DFT results

## Ca3Hg2 intermetallic in P4/mbm, #127, r2SCAN structure
HSE06 results
⟨vF⟩: 6.73 ×10⁵ m/s

## KNb4O6 in P4/mmm, r2SCAN structure
PBEsol results
⟨vF⟩: 4.86 ×10⁵ m/s

## CaNiH3 (calcium nickel hydride) in Pm-3m, #221, r2SCAN structure
r2SCAN results
⟨vF⟩: 7.44 ×10⁵ m/s

## LaPd2Sb2 (lanthanum palladium antimonide) in P4/nmm, #129, r2SCAN structure
HSE06 results
⟨vF⟩: 7.81 ×10⁵ m/s

## SrNi3Ge2 (strontium nickel germanide) in P63/mmc, #194, r2SCAN structure
HSE06 results
⟨vF⟩: 8.09 ×10⁵ m/s

## L10 HgPd, r2SCAN structure
r2SCAN+SOC results
⟨vF⟩: 11.1 ×10⁵ m/s

## La4As3 (lanthanum arsenide) in I-43d, #220, r2SCAN structure
r2SCAN+SOC results
remark: without dispersion, so weakly bound layers or chains may lie too far apart
⟨vF⟩: 2.22 ×10⁵ m/s

## antiperovskite AlLa3N, r2SCAN structure
HSE06 results
remark: without dispersion, so weakly bound layers or chains may lie too far apart
⟨vF⟩: 5.72 ×10⁵ m/s